Computed values

r2SCAN gives bismuth zirconium fluoride (BiZr₂F₁₁) (No. 72) a volume per atom of 15 Å³ per atom. r2SCAN gives HfNbC2 (P4/mmm) a volume per atom of 12 Å³ per atom. r2SCAN+rVV10 gives CaIr2Ge2 (I4/mmm) a volume per atom of 18 Å³ per atom. LDA predicts that ThCoGa3 (I4mm) has a volume per atom of 17 Å³ per atom. r2SCAN predicts that CsLi3O2 (P-3m1) has a volume per atom of 12 Å³ per atom. r2SCAN gives KCu5S3 (Aem2) a volume per atom of 16 Å³ per atom. r2SCAN predicts that ThCoSn intermetallic (No. 62) has a volume per atom of 22 Å³ per atom. r2SCAN predicts that lithium copper niobium sulfide (LiCuNb₂S₄) (No. 166) has a volume per atom of 17 Å³ per atom. r2SCAN predicts that zinc aluminum fluoride (ZnAlF₅) (No. 71) has a volume per atom of 11 Å³ per atom. r2SCAN+rVV10 predicts that TlGaF4 (Cmcm) has a volume per atom of 14 Å³ per atom. r2SCAN+rVV10 predicts that actinium telluride (AcTe) (No. 225) has a volume per atom of 37 Å³ per atom. PBE predicts that MgPt₈Ag intermetallic (No. 12) has a volume per atom of 16 Å³ per atom.